First-principles data

## InCrS3 in R3c
r2SCAN+rVV10 results
CBM effective mass: 1.20 m0

## NiHg in Pm-3m, compare: mixture
RPBE against the same mixture results
ΔE_RPBE vs. competing-phase mixture: 240 meV atom⁻¹